DFT results

We ran r²SCAN+U on NaFeGe2O6 in C2/c and found that its energy above hull is 0.0 meV/atom and its density is 4.52 g/cm³.
We ran DFT (r2SCAN) on Y2(CN2)NBr in Cmmm and found that its mean Bader basin volume (Y) is 13.9 Å³, its mean Bader basin volume (C) is 6.0 Å³, its mean Bader basin volume (N) is 15.9 Å³ and its mean Bader basin volume (Br) is 31.2 Å³.
We ran DFT (r2SCAN) on Ag7PaSe6 in R3 and found that its formation energy is -0.49 eV per atom.
We ran hybrid DFT (HSE06) on S7Sb2Zr2 in Imm2 and found that its computed least direct gap is 1.66 eV, its computed band gap with spin-orbit coupling is 1.60 eV and its computed least direct gap with spin-orbit coupling is 1.66 eV.
When BiO5PbV in C2/m is calculated with r²SCAN shifted to the HSE06 gap, the refractive index at long wavelengths is 2.26, the electronic permittivity is 5.10, the refractive index at 589 nm is 2.34, the birefringence at long wavelengths is 0.083, the birefringence at 589 nm is 0.090 and the Abbe number is 21.
When AlHf6N in R-3 is calculated with DFT (r2SCAN), the permittivity at 633 nm (ε1) is 0.22 and the permittivity at 633 nm (ε2) is 20.
We ran DFT (r2SCAN) on Ba2CaO6Pu in C2/m and found that its computed least direct gap is 0.89 eV and its computed band gap with spin-orbit coupling is 1.41 eV.
When C2SbTeZr4 in P-6m2 is calculated with DFT (r2SCAN), the resistivity times mean free path along worst axis is 41.9 ×10⁻¹⁶ Ω m².
When Ti4GeC2Sb in P-6m2 is calculated with DFT (r2SCAN), the wavelength (dip in reflectance) is 430 nm and the reflectance (dip in reflectance) is 39 %.
When HI4V in C2/c is calculated with r²SCAN+U+rVV10, the magnetisation is 0.10 T.
When Co9FeO20 in P-1 is calculated with r²SCAN+U+rVV10, the gap slope with pressure is 3.5 meV/GPa, the computed gap slope with log volume is -0.17 eV, the log moment slope with log volume is 0.30 and the hydrostatic bulk modulus is 47.3 GPa.
We ran r²SCAN shifted to the HSE06 gap on Pb2O(CO3) in P212121 and found that its refractive index at long wavelengths is 2.04, its electronic permittivity is 4.15, its refractive index at 589 nm is 2.10, its birefringence at long wavelengths is 0.120, its birefringence at 589 nm is 0.134 and its Abbe number is 23.
We ran DFT (r2SCAN) on C18Er10Mn13 in I-43m and found that its volume is 12.4 Å³ per atom.
When Fe4CoGa2 in R-3m is calculated with DFT (r2SCAN), the width of hyperbolic range is 0.00 eV and the mean interband ε2 from 800 to 2500 nm is 22.
When TbBi2O4Br in P4/mmm is calculated with DFT (r2SCAN), the electrons per atom (filled shells, Tb 5d) is 1.1, the band centre from the valence band top (filled shells, Tb 5d) is -3.02 eV, the electrons per atom (filled shells, Bi 6s) is 1.7, the band centre from the valence band top (filled shells, Bi 6s) is -8.31 eV, the electrons per atom (filled shells, Bi 6p) is 1.4 and the band centre from the valence band top (filled shells, Bi 6p) is -3.47 eV.
When Ag3CuO2 in R-3m is calculated with DFT (r2SCAN), the distance to the next valence band is 0.00 eV.
When AlCa2FO9Si2Ti in P-1 is calculated with DFT (r2SCAN), the mean electron effective mass is 2.20 electron masses.
We ran DFT (r2SCAN) on LaO4P in P6222 and found that its electron density of states mass is 26 m_e, its effective density of conduction states at 300 K is 3.3e+21 per cm³, its distance to the next conduction band is 0.00 eV, its hole mass is 5.3 m_e, its hole density of states mass is 4.9 m_e and its effective density of valence states at 300 K is 2.7e+20 per cm³.
We ran hybrid DFT (HSE06) on Br4LiRbZn in P21/m and found that its computed least direct gap is 4.75 eV and its computed band gap with spin-orbit coupling is 4.70 eV.
We ran DFT (r2SCAN) on PtSi2 in C2/m and found that its elastic constant (C46) is -6.6 GPa.
We ran r²SCAN+rVV10 shifted to the HSE06 gap on KMoNaS4 in P21/m and found that its refractive index at 589 nm (at 44° from c) is 2.72, its refractive index at 589 nm (at 26° from a) is 2.73 and its refractive index at 589 nm (along b) is 2.87.
When BrHRa in P4/nmm is calculated with r²SCAN+rVV10, the volume is 27.1 Å³ per atom.
When CrGeV2 in P42/mmc is calculated with DFT (r2SCAN) (remark: With all its spins parallel, the crystal lies 51 meV per spin above this order in r2SCAN, which is far less than in the model. So its spins don't follow the model, and none of these values can be relied on), the Neel temperature is 678 K, the mean field temperature is 1390 K, the Curie Weiss temperature is -744 K, the magnon bandwidth is 433 meV, the fastest magnon speed is 160 km/s and the slowest magnon speed is 77 km/s.
When Pd8SbTi2 in C2/m is calculated with DFT (r2SCAN), the nearest neighbours (Ti–Pd) is 2.61 Å and the nearest neighbours (Pd–Sb) is 2.71 Å.